Computed values

MnHCO3 (P21/c) by r²SCAN+U+rVV10 -> 2p-projected electron count per O site in the occupied bands 4.8, occupied O 2p band center relative to the valence band maximum -4.81 eV
delafossite PdRhO2 by r²SCAN -> 4d-projected electron count per Pd site in the occupied bands 8.9, centre of gravity of the occupied Pd 4d states with respect to the Fermi energy -2.30 eV, 4d-projected electron count per Rh site in the occupied bands 7.3, centre of gravity of the occupied Rh 4d states with respect to the Fermi energy -2.91 eV, 2p-projected electron count per O site in the occupied bands 4.9, centre of gravity of the occupied O 2p states with respect to the Fermi energy -5.73 eV
Ba3Mn2O6 (I4/mmm) by r²SCAN+U -> 5p-projected electron count per Ba site in the occupied bands 5.9, centre of gravity of the occupied Ba 5p states with respect to the Fermi energy -11.36 eV, 3d-projected electron count per Mn site in the occupied bands 5.0, centre of gravity of the occupied Mn 3d states with respect to the Fermi energy -3.89 eV, 2p-projected electron count per O site in the occupied bands 5.2, centre of gravity of the occupied O 2p states with respect to the Fermi energy -2.68 eV
Pd5Au2Al (No. 139) by r²SCAN -> 4d-projected electron count per Pd site in the occupied bands 9.4, centre of gravity of the occupied Pd 4d states with respect to the Fermi energy -2.53 eV, 5d-projected electron count per Au site in the occupied bands 9.7, centre of gravity of the occupied Au 5d states with respect to the Fermi energy -4.08 eV, 3p-projected electron count per Al site in the occupied bands 1.9, centre of gravity of the occupied Al 3p states with respect to the Fermi energy -3.85 eV
Pt3Zn2Ga (No. 65) by r²SCAN -> 5d-projected electron count per Pt site in the occupied bands 9.2, centre of gravity of the occupied Pt 5d states with respect to the Fermi energy -3.86 eV, 3d-projected electron count per Zn site in the occupied bands 10, centre of gravity of the occupied Zn 3d states with respect to the Fermi energy -7.74 eV, 4s-projected electron count per Ga site in the occupied bands 1.2, centre of gravity of the occupied Ga 4s states with respect to the Fermi energy -8.10 eV
Ti4CoC2 (No. 63) by r²SCAN -> 3d-projected electron count per Ti site in the occupied bands 2.8, centre of gravity of the occupied Ti 3d states with respect to the Fermi energy -2.14 eV, 3d-projected electron count per Co site in the occupied bands 7.9, centre of gravity of the occupied Co 3d states with respect to the Fermi energy -2.04 eV, 2p-projected electron count per C site in the occupied bands 3.4, centre of gravity of the occupied C 2p states with respect to the Fermi energy -3.15 eV
LaPd2Ge (No. 62) by r²SCAN -> 4s-projected electron count per Ge site in the occupied bands 1.4, centre of gravity of the occupied Ge 4s states with respect to the Fermi energy -9.13 eV, 4p-projected electron count per Ge site in the occupied bands 2.9, centre of gravity of the occupied Ge 4p states with respect to the Fermi energy -3.16 eV
Tb2Pd2In (No. 127) by r²SCAN -> 5d-projected electron count per Tb site in the occupied bands 2.0, centre of gravity of the occupied Tb 5d states with respect to the Fermi energy -2.46 eV, 4d-projected electron count per Pd site in the occupied bands 9.3, centre of gravity of the occupied Pd 4d states with respect to the Fermi energy -3.43 eV, 5s-projected electron count per In site in the occupied bands 1.2, centre of gravity of the occupied In 5s states with respect to the Fermi energy -5.66 eV
SrRhRuO6 (No. 149) by r²SCAN -> 4d-projected electron count per Rh site in the occupied bands 6.8, occupied Rh 4d band center relative to the valence band maximum -3.84 eV, 4d-projected electron count per Ru site in the occupied bands 5.5, occupied Ru 4d band center relative to the valence band maximum -4.68 eV, 2p-projected electron count per O site in the occupied bands 4.8, occupied O 2p band center relative to the valence band maximum -3.58 eV
CoRu5Ir6 (Immm) by r²SCAN -> 3d-projected electron count per Co site in the occupied bands 7.6, centre of gravity of the occupied Co 3d states with respect to the Fermi energy -2.61 eV, 4d-projected electron count per Ru site in the occupied bands 7.2, centre of gravity of the occupied Ru 4d states with respect to the Fermi energy -3.28 eV, 5d-projected electron count per Ir site in the occupied bands 7.8, centre of gravity of the occupied Ir 5d states with respect to the Fermi energy -3.80 eV
Y3CrAl3Sn2 (P-62m) by r²SCAN -> 5s-projected electron count per Sn site in the occupied bands 1.2, centre of gravity of the occupied Sn 5s states with respect to the Fermi energy -7.97 eV, 5p-projected electron count per Sn site in the occupied bands 3.0, centre of gravity of the occupied Sn 5p states with respect to the Fermi energy -2.71 eV
Sc6Au2CO (Fm-3m) by r²SCAN -> 3d-projected electron count per Sc site in the occupied bands 1.8, centre of gravity of the occupied Sc 3d states with respect to the Fermi energy -2.01 eV, 5d-projected electron count per Au site in the occupied bands 9.5, centre of gravity of the occupied Au 5d states with respect to the Fermi energy -4.61 eV, 2p-projected electron count per C site in the occupied bands 3.5, centre of gravity of the occupied C 2p states with respect to the Fermi energy -2.85 eV
BaPt2P3 (No. 14) by r²SCAN -> 5p-projected electron count per Ba site in the occupied bands 6.0, occupied Ba 5p band center relative to the valence band maximum -13.65 eV, 5d-projected electron count per Pt site in the occupied bands 8.9, occupied Pt 5d band center relative to the valence band maximum -3.70 eV, 3p-projected electron count per P site in the occupied bands 3.8, occupied P 3p band center relative to the valence band maximum -3.97 eV
LaPS4 (No. 142) by r²SCAN+rVV10 -> 5d-projected electron count per La site in the occupied bands 1.7, 4f-projected electron count per La site in the occupied bands 0.2, occupied La 4f band center relative to the valence band maximum -1.04 eV, 3p-projected electron count per P site in the occupied bands 2.8, 3p-projected electron count per S site in the occupied bands 4.6, occupied S 3p band center relative to the valence band maximum -2.00 eV
Ba2CdIrO6 (No. 225) by r²SCAN -> 2p-projected electron count per O site in the occupied bands 5.1, occupied O 2p band center relative to the valence band maximum -2.67 eV
SrPdZrS3 (No. 11) by r²SCAN -> 4d-projected electron count per Pd site in the occupied bands 9.2, centre of gravity of the occupied Pd 4d states with respect to the Fermi energy -3.09 eV, 4d-projected electron count per Zr site in the occupied bands 2.7, 3p-projected electron count per S site in the occupied bands 4.9, centre of gravity of the occupied S 3p states with respect to the Fermi energy -4.17 eV
LaRhPdSbAs (P4/nmm) by r²SCAN -> 5d-projected electron count per La site in the occupied bands 2.1, centre of gravity of the occupied La 5d states with respect to the Fermi energy -2.58 eV, 4f-projected electron count per La site in the occupied bands 0.2, centre of gravity of the occupied La 4f states with respect to the Fermi energy -1.80 eV, 4d-projected electron count per Rh site in the occupied bands 8.5, centre of gravity of the occupied Rh 4d states with respect to the Fermi energy -2.91 eV
MnPa2MoO8 (I-4m2) by r²SCAN+U -> 3d-projected electron count per Mn site in the occupied bands 5.2, occupied Mn 3d band center relative to the valence band maximum -2.24 eV, 6d-projected electron count per Pa site in the occupied bands 1.5, occupied Pa 6d band center relative to the valence band maximum -4.74 eV, 5f-projected electron count per Pa site in the occupied bands 1.5, occupied Pa 5f band center relative to the valence band maximum -2.96 eV
CaNb4O11 (No. 182) by r²SCAN -> 4d-projected electron count per Nb site in the occupied bands 2.4, occupied Nb 4d band center relative to the valence band maximum -3.72 eV, 2p-projected electron count per O site in the occupied bands 4.9, occupied O 2p band center relative to the valence band maximum -2.26 eV
CaLa2ScSe4 (P2/m) by r²SCAN+rVV10 -> 5d-projected electron count per La site in the occupied bands 2.2, 4f-projected electron count per La site in the occupied bands 0.2, centre of gravity of the occupied La 4f states with respect to the Fermi energy -2.54 eV, 3d-projected electron count per Sc site in the occupied bands 1.8, centre of gravity of the occupied Sc 3d states with respect to the Fermi energy -3.04 eV, 4p-projected electron count per Se site in the occupied bands 4.7
ScVN2 (No. 194) by r²SCAN -> 3d-projected electron count per Sc site in the occupied bands 1.5, occupied Sc 3d band center relative to the valence band maximum -4.85 eV, 3d-projected electron count per V site in the occupied bands 3.5, occupied V 3d band center relative to the valence band maximum -3.38 eV, 2p-projected electron count per N site in the occupied bands 4.1, occupied N 2p band center relative to the valence band maximum -5.18 eV
LaPdSbH (No. 156) by r²SCAN -> 5d-projected electron count per La site in the occupied bands 2.1, centre of gravity of the occupied La 5d states with respect to the Fermi energy -2.59 eV, 4f-projected electron count per La site in the occupied bands 0.2, centre of gravity of the occupied La 4f states with respect to the Fermi energy -1.67 eV, 4d-projected electron count per Pd site in the occupied bands 9.2, centre of gravity of the occupied Pd 4d states with respect to the Fermi energy -3.40 eV
antifluorite potassium hexabromorhenate by r²SCAN+rVV10 -> 3p-projected electron count per K site in the occupied bands 6.0, occupied K 3p band center relative to the valence band maximum -13.07 eV, 5d-projected electron count per Re site in the occupied bands 5.2, occupied Re 5d band center relative to the valence band maximum -2.91 eV, 4p-projected electron count per Br site in the occupied bands 5.4, occupied Br 4p band center relative to the valence band maximum -2.38 eV
LaYInSn (Amm2) by r²SCAN -> 5p-projected electron count per Sn site in the occupied bands 3.0, centre of gravity of the occupied Sn 5p states with respect to the Fermi energy -2.16 eV